Calculated properties

unsupported 6-cation-layer Hf₀.₅Zr₀.₅O₂ (001) slab cleaved from the tetragonal P42/nmc phase, indexed with a = 3.6 Å, b = 3.6 Å, c = 5.2 Å, Hf and Zr on alternating planes, each surface with 1 × (2 F in place of one O) per 26 Å² | r²SCAN+rVV10 (remark: not checked against measurements; the film left that phase as it relaxed, and what it became depends on the search) | cation-plane spacing d(1–2), numbered from the outermost plane, mean of top and bottom: 2.665 Å | cation-plane spacing d(2–3), numbered from the outermost plane, mean of top and bottom: 2.677 Å | cation-plane spacing d(3–4), numbered from the outermost plane, mean of top and bottom: 2.664 Å